DFT results

- hydroxyl-covered hexagonal La₂O₃(0001) bearing 10.0 OH groups per square nanometer, B atom (in B2H6; bonded to 4 H) of reacted B2H6 (rearranged), surface coverage 0.83 nm⁻²: r2SCAN ΔSCF on r2SCAN+rVV10 geometries (remark: not checked against measurements; one of several forms of this termination; the surface is metastable, as it has a lower form; other products may be lower) initial-state part of the B 1s shift (relative to B bonded to 4 H and B in gaseous B2H6) -2.69 eV